r²SCAN gives Gd3Lu13O24 (C2) a mean Bader basin volume (Gd) of 15.0 Å³, a mean Bader basin volume (Lu) of 12.3 Å³ and a mean Bader basin volume (O) of 15.2 Å³.